At the BLYP level, Al₁₀InN₁₂Y (No. 2) (remark: doubtful: it includes the strain energy of another functional's geometry) shows a mixing energy relative to YAl₅N₆ and InAl₅N₆ in the C2/m structure of -6.028 meV atom⁻¹.